DFT results

Hf₃Ti₂C₂N₃ in Imm2 / DFT-PBEsol / lowest q = 0 optical phonon frequency ν_opt (minus sign if imaginary): 107.1 1/cm
HfGe in Cmcm, (100) facet, 9.3-Å-thick slab / hybrid DFT (HSE06) (remark: doubtful: it includes the strain energy of another functional's geometry) / surface energy σ: 2.14 J/m²
NiAs-type AlAs in P63/mmc, S substituting for As, 8.33% S / hybrid DFT (HSE06) / average DOS within approximately ±0.4 eV of the Fermi level: 0.085 states/eV per atom
ordered Sn₀.₅Ge₀.₅O₂ in C2/m, (001) facet, 14.8-Å-thick slab / DFT-PBEsol / ionization potential: 8.27 eV